DFT results

When a surface Mo atom (bonded to H and 10 Mo, and to C and Si of the adsorbate; 0.1 Å above the adsorbate-free surface's top heavy atom; one of 2 alike) beside the adsorbed product of the step SiHMe3 → SiMe3* + H* on bare Mo(110) surface (θ = 0.89 nm⁻²) is calculated with RPBE ΔSCF on r2SCAN+rVV10 geometries (remark: its lab check passed, but had no case like this; the product may have lower forms), the core-level Mo 3d5/2 binding energy (from the Fermi level, calibrated to one measured line) is 227.81 eV and the core-level Mo 3d5/2 binding-energy shift (relative to the substrate's own line) is -0.09 eV.